H segregated to the coincidence interface between W(001) and TiN(001), interfacial solute density of one atom per 0.80 nm², 8:9 surface cells in coincidence at 45°, TiN side strained by -0.2% and -0.2%
functional: r2SCAN
remark: not checked against measurements; an idealized interface, with no sites tried inside the TiN
segregation energy from an interstitial site in bulk W (negative if bound) (most stable site): -1.22 eV